First-principles data

crystal; space group; system; theory; remark; result
C54 TiSi2; Fddd; vanadium substituting for Ti, 25% V substitution; revTPSS; -; N(E) within ~0.4 eV of EF 0.315 states/eV per atom
ScTaFe2; Fm-3m; (110) slab, 6.4 Å slab; r²SCAN; doubtful: it includes the strain energy of another functional's geometry; surface energy σ 2.6 J/m²